First-principles data

| crystal | symmetry | case | experimental value | functional | remark | result |
|---|---|---|---|---|---|---|
| tantalum silicide (Ta6Si5) | Ibam, orthorhombic | - | - | r2SCAN | - | average volume per atom 15.5 Å3/atom |
| Hf2CuGe2 | P4/mbm | (201) surface | - | r2SCAN | - | vacuum work function 4.31 eV |
| cesium holmium telluride (CsHoTe2) | R-3m, rhombohedral | - | - | HSE06 | 4f levels left out | theoretical electronic band gap 1.89 eV |
| niobium germanide (Nb5Ge4) | Pnma, orthorhombic | (010) slab | - | PBEsol | - | vacuum work function 4.72 eV |
| manganese carbide (Mn5C2) | C2/c, monoclinic | spin-paired calculation | Mn5C2 (C2/c): density = 7.36 g/cm³ (X-ray) | r2SCAN+rVV10 | - | density ρ 8.12 g/cc; cohesive energy 4.48 eV atom⁻¹; DOS at the Fermi level 0.971 per eV per atom |
| Mg7Au2In | P4/mmm | - | - | r2SCAN+rVV10 | - | average volume per atom 20.5 Å3/atom |
| intermetallic SrNdPt4 | F-43m, cubic | - | - | r2SCAN | 4f moments left out | magnetic moment 0.00 μB per atom |
| copper indium aluminum selenide (Cu2InAlSe4) | I-4, tetragonal | - | - | AMSET without the carriers' screening of phonons (r2SCAN's bands fitted to HSE06's, with spin-orbit coupling) | - | Fröhlich scattering fraction for electrons in the impurity-free crystal at 600 K 94 %; ratio of the maximum n-type power factor along the best axis to the worst-axis power factor at the same carrier concentration (AMSET, 600 K) 1.2; (S²σ)_max along the best-performing axis (n-type, T = 600 K, AMSET) 7.4 μW/(cm K²); n-type electrical conductivity from AMSET at a carrier density of 10¹⁹ cm⁻³ and T = 600 K 265 S/cm; electron mobility at n = 10¹⁹ cm⁻³ and 600 K (AMSET) 165 cm2/V·s |
| rubidium manganese bromide (Rb3Mn2Br7) | I4/mmm, tetragonal | (001) slab | - | r2SCAN | - | ionization potential 5.38 eV |
| yttrium tungsten nitride (YWN2) | P-1, triclinic | - | - | HSE06 | - | theoretical electronic band gap 0.37 eV |
| Sc2ZnS4 thiospinel | - | (100) slab | - | r2SCAN+rVV10 | may be polar | surface formation energy 0.95 J/m2 |
| Ga4SnSb2Se | I-4 | temperature: 300 | - | Boltzmann equation in r2SCAN+rVV10 | - | orientation-averaged phonon thermal conductivity at 300 K from r²SCAN Boltzmann transport calculations 8.69 W/m-K; minimum principal component of κ_ph(300 K) from the BTE at the r²SCAN level 7.92 W/m-K; lattice thermal conductivity anisotropy ratio κ_max/κ_min at 300 K (BTE, r2SCAN) 1.15; mean relative spectral width of the phonon modes at 300 K from Boltzmann transport theory at the r²SCAN level 1.00 %; wave-like tunneling fraction of the lattice thermal conductivity at 300 K from the Boltzmann transport equation with r2SCAN 1.00 % |
| SnS2O6F2 | P21/c, monoclinic | - | - | r2SCAN+rVV10 | - | density ρ 3.38 g/cc; energy above the convex hull of competing phases 47 meV/atom; cohesive energy 4.20 eV atom⁻¹ |
| calcium indium phosphide (CaIn2P2) | P63/mmc, hexagonal | - | - | HSE06 | - | n-type Fermi surface complexity factor N_v*K* from HSE06 2.9; HSE06 conduction-band effective mass in the light-mass direction 0.23 mₑ; HSE06 electron effective mass along the heaviest direction 0.31 mₑ; minimum vertical separation between the two lowest conduction bands near the CBM (HSE06) 0.12 eV; assured electron complexity factor (HSE06) 2.9; assured HSE06 electron DOS effective mass 0.58 mₑ |
| zinc titanium nitride (ZnTi3N2) | P63/mmc, hexagonal | (10-11) slab | - | r2SCAN | - | surface formation energy 1.90 J/m2 |
| NaZnO3H3 | P42bc, tetragonal | - | - | r2SCAN+rVV10 | - | density ρ 3.13 g/cc; energy above the convex hull of competing phases -6 meV/atom; cohesive energy 3.69 eV atom⁻¹ |